| Crystal | Space group | Method | Result |
|---|---|---|---|
| Na3Tb2ScTe6 | C2/m, No. 12 | r2SCAN+rVV10 | avg. Bader vol. (Na) 10.0 Å³; avg. Bader vol. (Tb) 18.1 Å³; avg. Bader vol. (Sc) 12.1 Å³; avg. Bader vol. (Te) 47.5 Å³ |
| Th2Pd2In | P4/mbm, No. 127 | r2SCAN | avg. Bader vol. (Th) 23.2 Å³; avg. Bader vol. (Pd) 23.4 Å³; avg. Bader vol. (In) 26.9 Å³ |
| BaSrPb2I8 | P2/m | r2SCAN+rVV10 | avg. Bader vol. (Ba) 29.5 Å³; avg. Bader vol. (Sr) 20.6 Å³; avg. Bader vol. (Pb) 27.2 Å³; avg. Bader vol. (I) 55.3 Å³ |
| Sr6PtAg5 | Cmmm, No. 65 | r2SCAN | avg. Bader vol. (Sr) 20.7 Å³; avg. Bader vol. (Pt) 39.0 Å³; avg. Bader vol. (Ag) 35.9 Å³ |
| Ca3MgAu3 | Cmcm | r2SCAN | avg. Bader vol. (Ca) 15.1 Å³; avg. Bader vol. (Mg) 11.2 Å³; avg. Bader vol. (Au) 38.9 Å³ |
| ScHf4In | Cmmm, No. 65 | r2SCAN | avg. Bader vol. (Sc) 13.2 Å³; avg. Bader vol. (Hf) 22.0 Å³; avg. Bader vol. (In) 32.6 Å³ |
| C2H3KN8O2 | P-1, No. 2 | r2SCAN+rVV10 | avg. Bader vol. (K) 19.3 Å³; avg. Bader vol. (C) 4.7 Å³; avg. Bader vol. (O) 16.4 Å³; avg. Bader vol. (N) 12.4 Å³; avg. Bader vol. (H) 2.2 Å³ |
| Na3AlSb2 | Ibam | r2SCAN+rVV10 | avg. Bader vol. (Na) 11.0 Å³; avg. Bader vol. (Al) 11.4 Å³; avg. Bader vol. (Sb) 60.4 Å³ |
| C8H18Cu3N12O6S2 | P-1, No. 2 | r2SCAN+rVV10 | avg. Bader vol. (Cu) 10.6 Å³; avg. Bader vol. (C) 9.4 Å³; avg. Bader vol. (O) 15.5 Å³; avg. Bader vol. (N) 13.7 Å³; avg. Bader vol. (H) 6.5 Å³; avg. Bader vol. (S) 16.6 Å³ |
| Mg3CdO4 | Pmn21 | r2SCAN | avg. Bader vol. (Mg) 5.1 Å³; avg. Bader vol. (Cd) 17.0 Å³; avg. Bader vol. (O) 17.5 Å³ |
| La2PtIn | Cmcm, No. 63 | r2SCAN | avg. Bader vol. (La) 24.8 Å³; avg. Bader vol. (Pt) 33.0 Å³; avg. Bader vol. (In) 35.4 Å³ |
| AgAu5Sb6 | C2/m, No. 12 | r2SCAN | avg. Bader vol. (Ag) 21.1 Å³; avg. Bader vol. (Au) 23.8 Å³; avg. Bader vol. (Sb) 23.2 Å³ |
| BaSrAgGe | F-43m, No. 216 | r2SCAN | avg. Bader vol. (Ba) 28.0 Å³; avg. Bader vol. (Sr) 21.3 Å³; avg. Bader vol. (Ag) 33.8 Å³; avg. Bader vol. (Ge) 40.8 Å³ |
| Hf4CuAlN2 | P-6m2, No. 187 | r2SCAN | avg. Bader vol. (Hf) 14.0 Å³; avg. Bader vol. (Cu) 20.5 Å³; avg. Bader vol. (Al) 22.0 Å³; avg. Bader vol. (N) 11.7 Å³ |
| Ca2TaPt3Si4 | P-4m2, No. 115 | r2SCAN | avg. Bader vol. (Ca) 12.9 Å³; avg. Bader vol. (Ta) 16.2 Å³; avg. Bader vol. (Pt) 25.9 Å³; avg. Bader vol. (Si) 14.8 Å³ |
| InGa4Bi | P6/mmm, No. 191 | r2SCAN | avg. Bader vol. (In) 25.8 Å³; avg. Bader vol. (Ga) 20.3 Å³; avg. Bader vol. (Bi) 31.3 Å³ |